Simulation summary

ScCo2Si2 (I4/mmm)
functional: r2SCAN meta-GGA
bulk elastic modulus: 172 GPa

TlV3O8 (P21/m)
functional: r2SCAN meta-GGA
bulk elastic modulus: 18 GPa

Th2CdP2O2 (P-4m2)
functional: r2SCAN meta-GGA
bulk elastic modulus: 106 GPa

tantalum hemicarbide (Ta2C) (Pnnm, No. 58)
functional: r2SCAN meta-GGA
bulk elastic modulus: 274 GPa

ScFeRh2 (P4/mmm, No. 123)
functional: r2SCAN meta-GGA
bulk elastic modulus: 177 GPa

Ga3GeSbAs2 (Imm2, No. 44)
functional: r2SCAN meta-GGA
bulk elastic modulus: 64 GPa

NaSnP (P63mc, No. 186)
functional: r²SCAN+rVV10
bulk elastic modulus: 36 GPa

LiCo4FeO8 (F-43m, No. 216)
functional: r²SCAN+U
bulk elastic modulus: 196 GPa

Mg2FeGaAl2O8 (C2221, No. 20)
functional: r²SCAN+U
bulk elastic modulus: 201 GPa

Lu2Al3C3N (P63/mmc, No. 194)
functional: r2SCAN meta-GGA
bulk elastic modulus: 176 GPa

TlCu2S2 (I4/mmm)
functional: r²SCAN+rVV10
bulk elastic modulus: 52 GPa

Fe2TaSi (Fm-3m, No. 225)
functional: r2SCAN meta-GGA
bulk elastic modulus: 222 GPa